First-principles data

| Compound | Space group | lab value | Functional | E_form [eV/atom] |
|---|---|---|---|---|
| BiNd2Pr3Pt2 | No. 33 | - | DFT (r2SCAN) | -0.90 |
| Cs2Ge4O15Rb2Ta2 | No. 5 | - | DFT-PBEsol | -2.12 |
| CoNi2Os2Pt4 | No. 139 | - | DFT (r2SCAN) | -0.05 |
| CoPW | No. 189 | - | DFT (r2SCAN) | -0.36 |
| AlInSSe | No. 46 | - | DFT (r2SCAN) | -0.92 |
| In2MgTe4 | No. 82 | - | r2SCAN+rVV10 | -0.61 |
| Lu3ScAl8 | R3m | - | DFT (r2SCAN) | -0.54 |
| CdI6Te | No. 148 | - | r2SCAN+rVV10 | -0.28 |
| In2ThN2 | P3m1 | - | DFT (r2SCAN) | -0.67 |
| BeNi2Si | No. 225 | - | DFT (r2SCAN) | -0.52 |
| AlSb | No. 136 | AlSb (zincblende, F-43m): formation enthalpy = -50.2 kJ/mol, or -0.26 eV/atom (300 K) | DFT (r2SCAN) | -0.19 |
| SY | No. 99 | - | r2SCAN+rVV10 | -2.26 |
| CaNiO7P2 | No. 14 | - | r2SCAN+U | -2.60 |
| HfSSe | No. 156 | - | DFT (r2SCAN) | -1.68 |
| CrMgO4 | No. 62 | CrMgO4 (phase not stated): formation enthalpy = -321.1 kcal/mol (298 K) | DFT (r2SCAN) | -2.23 |
| CaO7Te2 | No. 152 | - | DFT (r2SCAN) | -1.49 |
| Cd21NiSe22 | P-1 | - | hybrid DFT (HSE06) | -0.59 |
| Ca3Cu4N4Sr | No. 111 | - | DFT (r2SCAN) | -0.62 |
| MgN2W | No. 160 | - | DFT (r2SCAN) | -1.04 |
| Ti7CdC6H2 | No. 166 | - | DFT (LDA) | -0.81 |
| CsN4RbTaV | No. 82 | - | r2SCAN+rVV10 | -1.06 |
| Bi2TiO5 | P21 | - | DFT (r2SCAN) | -2.03 |
| As2OSr4 | No. 139 | - | DFT (r2SCAN) | -1.86 |
| KN2O2Zr3 | No. 186 | - | DFT (r2SCAN) | -2.30 |
| Al12C3N8 | No. 160 | - | DFT (r2SCAN) | -1.15 |
| CaGe4O9 | No. 150 | - | DFT (r2SCAN) | -2.03 |
| Bi2Cs2InNa | No. 72 | - | r2SCAN+rVV10 | -0.57 |
| BCo5Pd10 | No. 79 | - | DFT (r2SCAN) | -0.04 |
| Hf2O13Sn4Ta2 | No. 1 | - | DFT (r2SCAN) | -2.61 |
| CdF4I2Si | No. 82 | - | DFT (r2SCAN) | -2.37 |
| AsCl2PSi2 | No. 143 | - | DFT (r2SCAN) | -0.65 |
| AuCoHfZn | No. 119 | - | DFT (r2SCAN) | -0.33 |